Simulation summary

| Crystal | Space group | System | Method | Remark | Result |
|---|---|---|---|---|---|
| AlP | No. 216 | brittle cleavage parallel to the (110) crystallographic plane, cut between atomic planes 1.94 Å apart, with Al and P outermost on both sides | PBEsol on rescaled r²SCAN geometries | not checked against measurements | relaxed cleavage energy (sum over both faces, 1×1 cell) 1.997 J/m^2; unrelaxed cleavage energy (total for both faces) 3.05 J/m^2; rigid-block cohesive strength estimated at the separation of maximum traction in r2SCAN 19.6 GPa |
| Pt2Si | No. 139 | brittle cleavage parallel to the (001) crystallographic plane, with a stepped cut in a cell of 5.58 × 5.58 Å | PBEsol on rescaled r²SCAN geometries | not checked against measurements | relaxed work of separation W_sep for the lowest-energy structure found with r2SCAN (both surfaces combined) 3.33 J/m^2 |
| Rh | No. 225 | brittle cleavage along a (111) sheet of Zn solutes occupying Rh lattice sites, 4.0 Zn per nm² or 1 per 4 primitive cells of the plane, neutral cell, cut between atomic planes 2.19 Å apart | PBEsol on rescaled r²SCAN geometries | not checked against measurements; may be of another magnetic state | relaxed W_sep (total for the two surfaces) 4.62 J/m^2 |
| ScN | No. 225 | brittle cleavage parallel to the (110) crystallographic plane, with a stepped cut in a cell of 4.50 × 6.36 Å | r²SCAN | not checked against measurements | relaxed work of separation W_sep for the lowest-energy structure found with r2SCAN (both surfaces combined) 4.22 J/m^2 |
| TaAl3 | No. 139 | brittle cleavage parallel to the (110) crystallographic plane, D022 structure, cut between atomic planes 1.36 Å apart, with Al outermost on one side and Ta and Al on the other | r²SCAN+rVV10 on r²SCAN geometries | not checked against measurements | relaxed cleavage energy (sum over both faces, 1×1 cell) 4.65 J/m^2 |
| Ru | P63/mmc | cleavage through a sheet of Ga on Ru sites in the (0001) plane, 3.95 Ga per nm² or 1 per 4 primitive cells of the plane, neutral cell, cut between atomic planes 2.13 Å apart | r²SCAN | not checked against measurements; r2SCAN probably overstates the clean faces' magnetism | relaxed W_sep (total for the two surfaces) 4.89 J/m^2 |
| AlAs | No. 216 | brittle cleavage parallel to the (111) crystallographic plane, cut between atomic planes 2.46 Å apart, with Al outermost on one side and As on the other | HSE06 on r²SCAN geometries | not checked against measurements; may depend on the slab's thickness | relaxed cleavage energy (sum over both faces, 1×1 cell) 3.06 J/m^2 |
| ZnSe | No. 216 | brittle cleavage parallel to the (111) crystallographic plane, cut between atomic planes 2.45 Å apart, with Zn outermost on one side and Se on the other | r²SCAN+rVV10 on r²SCAN geometries | not checked against measurements; may depend on the slab's thickness | relaxed cleavage energy (sum over both faces, 1×1 cell) 2.80 J/m^2; unrelaxed cleavage energy (total for both faces) 2.87 J/m^2 |
| CdSe | No. 186 | brittle cleavage parallel to the (10-10) crystallographic plane, wurtzite structure, cut between atomic planes 2.50 Å apart, with Cd and Se outermost on both sides | r²SCAN+rVV10 on r²SCAN geometries | not checked against measurements | relaxed cleavage energy (sum over both faces, 1×1 cell) 0.850 J/m^2; unrelaxed cleavage energy (total for both faces) 1.382 J/m^2; rigid-block cohesive strength estimated at the separation of maximum traction in r2SCAN 8.90 GPa |
| Ir | No. 225 | brittle cleavage along a (111) sheet of Re solutes occupying Ir lattice sites, 3.91 Re per nm² or 1 per 4 primitive cells of the plane, neutral cell, cut between atomic planes 2.22 Å apart | RPBE on rescaled r²SCAN geometries | not checked against measurements | relaxed W_sep (total for the two surfaces) 4.42 J/m^2 |
| Os | No. 194 | brittle cleavage parallel to the (10-10) crystallographic plane, cut between atomic planes 1.58 Å apart | RPBE on rescaled r²SCAN geometries | not checked against measurements; may be of another magnetic state | relaxed cleavage energy (sum over both faces, 1×1 cell) 6.41 J/m^2; unrelaxed cleavage energy (total for both faces) 6.67 J/m^2; rigid-block cohesive strength estimated at the separation of maximum traction in r2SCAN 49.8 GPa |
| NbAl3 | No. 139 | brittle cleavage parallel to the (101) crystallographic plane, D022 structure, cut between atomic planes 0.87 Å apart, with Al outermost on both sides | PBEsol on rescaled r²SCAN geometries | not checked against measurements; may be of another magnetic state | relaxed cleavage energy (sum over both faces, 1×1 cell) 4.66 J/m^2; unrelaxed cleavage energy (total for both faces) 4.77 J/m^2; rigid-block cohesive strength estimated at the separation of maximum traction in r2SCAN 27.2 GPa |
| Cu | No. 225 | brittle cleavage along a (111) sheet of Ag solutes occupying Cu lattice sites, 2.01 Ag per nm² or 1 per 9 primitive cells of the plane, neutral cell, cut between atomic planes 2.06 Å apart | r²SCAN | not checked against measurements | relaxed W_sep (total for the two surfaces) 2.96 J/m^2 |
| BaSnO3 | No. 221 | brittle cleavage parallel to the (110) crystallographic plane, cubic perovskite structure, with a stepped cut in a cell of 5.84 × 8.27 Å | r²SCAN | not checked against measurements; may depend on the slab's thickness | relaxed work of separation W_sep for the lowest-energy structure found with r2SCAN (both surfaces combined) 2.83 J/m^2 |
| Pd2Al3 | No. 164 | brittle cleavage parallel to the (10-10) crystallographic plane, D513 structure, cut between atomic planes 1.22 Å apart, with Al outermost on one side and Pd and Al on the other, reconstructed in a cell of 5.16 × 8.43 Å | PBEsol on rescaled r²SCAN geometries | not checked against measurements | relaxed work of separation W_sep for the lowest-energy structure found with r2SCAN (both surfaces combined) 3.19 J/m^2 |
| CaO | Fm-3m | cleavage on the (211) plane, with a stepped cut in a cell of 6.78 × 8.30 Å | PBEsol on rescaled r²SCAN geometries | not checked against measurements | relaxed work of separation W_sep for the lowest-energy structure found with r2SCAN (both surfaces combined) 3.23 J/m^2 |